Simulation summary

We ran DFT-r2SCAN on tetragonal Ag$_{2}$ZnCl$_{4}$ (space group I$\bar{4}$2m) and found that its enthalpy of formation is -0.93 eV/atom. When tetragonal FePdCu$_{2}$ (space group P4mm) (uniaxial strain ε = -1% along [100]) is calculated with DFT-PBEsol, the min. optical phonon freq. at Γ (imag. as negative) is 121.3 1/cm. We ran LAK on orthorhombic In$_{4}$GaSb$_{3}$Te$_{3}$ (space group Pmm2) (remark: doubtful: it includes the strain energy of another functional's geometry) and found that its ΔE$_{mix}$ vs. Pmm2 Ga$_{5}$Sb$_{3}$Te$_{3}$ and Pmm2 In$_{5}$Sb$_{3}$Te$_{3}$ is -1.277 meV/atom. When tetragonal Be$_{2}$STe (space group I$\bar{4}$2d) ((001)-plane biaxial strain: +2.4%) is calculated with GAM, the min. optical phonon freq. at Γ (imag. as negative) is 121.8 1/cm, the direction-averaged optical dielectric constant is 6.440, the static refractive index n(0) averaged over directions is 2.538 and the refractive index difference n$_{e}$ − n$_{o}$ is -0.032. When rocksalt HfC is calculated with PBEsol+SOC, the computed energy gap is 0.00 eV. When rhombohedral Ga$_{5}$N$_{2}$Sb$_{3}$ (space group R3m) is calculated with BEEF-vdW, the volume per atom is 22.8 Å³/atom. We ran HISS on rhombohedral Hf$_{2}$GaO (space group R3m) and found that its average DOS within approximately ±0.2 eV of the Fermi level is 0.335 states/eV per atom and its avg. Fermi velocity v$_{F}$ is 4.759 10⁵ m/s. When cubic HgAl$_{2}$ (space group Fm$\bar{3}$m) (constrained to the AuAl$_{2}$ lattice) is calculated with HSE12+SOC (remark: without LO-TO splitting), the highest-frequency Γ mode without LO–TO splitting is 292 1/cm.